{"compound": "bare, unpassivated amorphous InGaZnO4", "system": "surface O atom (bonded to Ga, Zn and In; 2.0 Å below the surface's top heavy atom)", "method": "PBEsol ΔSCF on r2SCAN+rVV10 geometries", "remark": "its lab check passed, but had no case like this; one small patch, and a learned potential made the glass", "O 1s BE (vs. E_vac, one-point calibration to experiment) [eV]": 536.16, "O 1s chemical shift referenced to the substrate's own O 1s line [eV]": 0.08}
{"compound": "(101) surface of α-cristobalite SiO2 with 4.9 F/nm²", "system": "etch step (*O)2SiF2 + HF(g) + H2O(g) → (*O)SiF3 + *OH + H2O(g) (HF breaking the Si-O back bond, with H2O as the proton's relay; once the site has reacted with 1 HF), 1.63 nm² cell", "method": "ωB97M-V//r2SCAN+rVV10 with a CCSD(T) cluster correction", "remark": "not checked against measurements", "joint adsorption energy of both molecules prior to reaction, with negative values for bound states [eV]": -0.78, "ΔE_rxn (separated reactants → separated products) [eV]": -0.19, "E(adsorbed products) − E(separated reactants) [eV]": -0.64}